First-principles data

According to r2SCAN on r2SCAN+rVV10 geometries, an F atom (bonded to Si; one of 2 alike) of intact adsorbed SiF4 on bare AlN (10-10) substrate (at a coverage of 1.08/nm²) (remark: at best metastable, as a reacted form is lower; less sure, as electrons probably drifted into a level that the hole pulls down) has a Bader charge of F with the core hole (hole charge included) of -0.03 e and a Bader electrons gained by the adsorbate upon core-hole creation (overestimates the charge transfer) of 0.22. According to ωB97M-V//ωB97X-D3(BJ), the production of OH⁻ plus PH2 by dissociative attachment of a free electron to vapor-phase PH2(OH) (remark: not checked against measurements) has a thermodynamic energy threshold E_thr at 0 K of 2.11 eV. According to r2SCAN, the Σ51 (117)[1-10] symmetric tilt grain boundary in diamond-cubic Si (remark: may depend on the cell's size) has a maximum interstitial hole radius (hole center to nearest nucleus) of 2.98 Å. According to HSE06, a vacancy of Si next to interstitial H in alpha-quartz SiO2 (space group P3221) (charge 0, spin 1/2, about C1 symmetry, nucleus: Si with 4 O at 1.60 to 1.62 Å, 3.6 Å from the atom with the most spin) (remark: the isotropic part lacks core polarization) has a ²⁹Si Fermi contact term of -0.14 MHz and a ²⁹Si anisotropic hyperfine parameter b (with A∥ = a + 2b) of -0.30 MHz. According to ωB97M-V without VV10//ωB97X-D3(BJ), gaseous BMe2(OtBu) (name: (tert-butoxy)dimethylborane) (remark: not checked against measurements) has a static electronic polarizability (α_xx + α_yy + α_zz)/3 of 14.1 Å^3. At the transition-state theory on r2SCAN+rVV10 level, a single Cu adatom on Mo(110) with Cu in a quarter of its top layer (remark: not checked against measurements; a lower route may have been missed; the added element's arrangement is assumed; the prefactor is assumed, and may be tenfold off) shows a k_ex per path, adatom ↔ surface atom (T = 25 °C) of 1.2e-05 s⁻¹, a k_ex per path, adatom ↔ surface atom (T = 100 °C) of 0.036 s⁻¹, a k_ex per path, adatom ↔ surface atom (T = 250 °C) of 340 s⁻¹ and a k_ex per path, adatom ↔ surface atom (T = 400 °C) of 55000 s⁻¹. At the ωB97M-V/SMD//B3LYP-D4 level, Sn silicate Sn-O bond cleavage by HF (Sn(OH)3-OSi(OH)3 cluster, water as solvent) (3 additional explicit water molecules, 1 M etchant, pathway in which the metal first binds the incoming group) (remark: this method missed its lab check; the metal has fewer neighbors than in many solids, so may react far more easily than its film; the metal may hold too few waters; ωB97M-V's barriers on metals are below measured ones; forms with a further bridge, which can be much lower, were left out) shows a free energy of activation ΔG_act (25 °C, max. rise from reactants or any prior minimum, even off-path) of 48.2 kJ/mol and a log₁₀(k_TST/s⁻¹) per bond (25 °C, [etchant] = 1 M) of 4.4. At the RPBE//rev-vdW-DF2 level, SiI2OH adsorbed on Si-terminated hexagonal MoSi2(10-11) (remark: the same calculation in rev-vdW-DF2 missed its lab check) shows a formation energy with H2O(g), SiH4(g), HI(g) and H2(g) as reference species of -2.14 eV. According to HSE06 (relaxed in HSE06), an interstitial O2 molecule in 1:1:2 amorphous In-Ga-Zn oxide (ratio In:Ga:Zn) (E_F at the conduction band minimum, O2 gas reservoir, average for sites adjoining voids) (remark: a learned potential made the glass; not checked against measurements, and a related check on crystals missed; without dispersion) has a charged-state formation energy (q = 0) of 0.97 eV, a charged-state formation energy (q = -1) of 0.36 eV and a charged-state formation energy (q = -2) of -0.20 eV. According to ωB97M(2)//PBE0-D3(BJ), the gas-phase reaction B(NMe2)(OiPr)2 → B(OiPr)2 + NMe2 (remark: not checked against measurements) has a BDE_298 of 478.1 kJ/mol. According to r2SCAN, magnesium solute at the Σ11[1-10](113) symmetrical tilt grain boundary in face-centered cubic iridium (solute swapped for an Ir atom 1.3 Å from the plane of the boundary, one per 0.86 nm² of boundary area) (remark: this method missed its lab check) has a segregation energy relative to a substitutional site in bulk Ir (negative = favorable segregation) of -0.14 eV. At the transition-state theory on PBE0-D3(BJ) level, the gas-phase reaction SiCl3(O2CH) → SiHCl3 + CO2 (remark: not checked against measurements) shows a decadic logarithm of k∞ in s⁻¹ at a temperature of 200 °C of -11.8, a decadic logarithm of k∞ in s⁻¹ at a temperature of 300 °C of -7.4 and a decadic logarithm of k∞ in s⁻¹ at a temperature of 400 °C of -4.4.